With HSE06, we obtain for interstitial N in alpha-quartz SiO2 (P3221) (charge -2, spin 1/2, about C1 symmetry, nucleus: O with 2 Si at 1.71 to 1.76 Å, part of the defect, 2.14 Å from the atom with the most spin) (remark: this charge is never the stable one) a ¹⁷O HFC principal value A_ii (lowest in magnitude) of 20.9 MHz, an intermediate-magnitude principal value of the ¹⁷O hyperfine tensor of 21.7 MHz, a largest-magnitude principal value of the ¹⁷O hyperfine tensor of -114 MHz and a core-polarization contribution to the ¹⁷O isotropic hyperfine coupling constant of 38.0 MHz.
With HSE06, we obtain for a Ni_i center in monoclinic HfO2 (P2_1/c) (charge -1, spin 1/2, about C1 symmetry, nucleus: O with 4 Hf at 2.10 to 2.26 Å and 1 Ni at 2.14 Å, 2.14 Å from the atom with the most spin) (remark: this charge is never the stable one) a ¹⁷O HFC principal value A_ii (lowest in magnitude) of -47.3 MHz, an intermediate-magnitude principal value of the ¹⁷O hyperfine tensor of -47.6 MHz, a largest-magnitude principal value of the ¹⁷O hyperfine tensor of -78.3 MHz and a core-polarization contribution to the ¹⁷O isotropic hyperfine coupling constant of 7.27 MHz.